First-principles data

r²SCAN+U run on orthorhombic NaUO3 in Pnma, orthorhombic finished: energy above the convex hull = 0.0 meV per atom, crystallographic density Dx = 7.27 g/cm3 [observed: density = 7.2 g/cm³ (orthorhombic CaTiO3 type, X-ray density, X-ray powder diffraction)]
r2SCAN run on monoclinic Ba2Cu(AsO4)2 in C2/m, monoclinic (remark: without LO-TO splitting) finished: highest phonon wavenumber at q = 0 (without LO–TO splitting) = 885 1/cm
r2SCAN run on monoclinic Al3O4F in Cc, monoclinic, at 600 K finished: wavenumber below which vibrational modes carry 50% of the heat current = 131 1/cm, wavenumber below which vibrational modes carry 90% of the heat current = 393 1/cm
HSE06 + SOC run on Si3As4 in P-43m, electrons finished: maximum power factor divided by relaxation time at 300 K = 7.3 ×10¹⁰ W/(m K² s), maximum power factor divided by relaxation time at 600 K = 21 ×10¹⁰ W/(m K² s), maximum power factor divided by relaxation time at 900 K = 39 ×10¹⁰ W/(m K² s)